## aqueous [CoCl(OH)(H2O)3], trigonal bipyramidal, quartet
B3LYP-D4/C-PCM with no outer waters results
bond length from Co to Cl: 2.332 Å
bond length from Co to hydroxide: 1.909 Å
shortest bond length from Co to water: 2.088 Å
longest bond length from Co to water: 2.283 Å